{"compound": "interstitial indium near the interface between amorphous Al2O3 and the underlying amorphous InGaZn4O7", "system": "1.6 Å inward from interface 2 in amorphous InGaZn4O7, bonded to 5 O at q = +3 and to 4 O + 1 Zn at q = +1", "method": "HSE06 hybrid DFT", "remark": "one site in one model; a metastable level; the glass itself may hold the carrier; includes a wider rearrangement of the stack; the defect moves or rebonds away from this site; not converged with the cell's size; this method missed its lab check; includes rebonding", "vertical charge transition level above the VBM of amorphous InGaZn4O7 (charge +1 → +2) [eV]": 1.26, "energy gained by relaxing the defect in charge state +2 from the geometry of charge state +1 [eV]": 0.96, "ΔQ between the relaxed geometries of charge states +2 and +1 [amu^½ Å]": 4.4}
{"compound": "interstitial oxygen near the interface between amorphous HfO2 and the underlying amorphous InGaZn4O7", "system": "0.3 Å into amorphous HfO2 from interface 2, bonded to 1 O at charge +2 and to 1 Hf + 1 In + 1 Zn at charge -2", "method": "HSE06 hybrid DFT", "remark": "one site in one model; the glass itself may hold the carrier; includes a wider rearrangement of the stack; not converged with the cell's size; its depth differs with its charge; this method missed its lab check; includes rebonding", "vertical charge transition level above the VBM of amorphous InGaZn4O7 (charge +2 → +1) [eV]": 2.84, "energy gained by relaxing the defect in charge state +1 from the geometry of charge state +2 [eV]": 2.14, "ΔQ between the relaxed geometries of charge states +2 and +1 [amu^½ Å]": 16.9}